DFT-PBE run on PtNi5Al2 (space group R-3m, no. 166), under an applied pressure of 4 GPa finished: (V − V_0)/V_0 = -2.045 %
DFT-PBE run on In2GaAl3N6 (space group P3m1, no. 156), under an applied pressure of 2.5 GPa finished: (V − V_0)/V_0 = -1.511 %